Computed values

When the intermediate in the aqueous cleavage of the In-N bond of In(OH)F(H2O)-NHIn(OH)2(H2O) (a cluster model of InN) by HCl (3 further explicit waters, etchant at 1 mol/L, its parts already together, a path on which the metal first binds the new group; at this point: with the bond whole and a new group other than water on the metal) is calculated with ωB97M-V/SMD//B3LYP-D4, the In-Cl Wiberg bond order (new bond) is 0.62.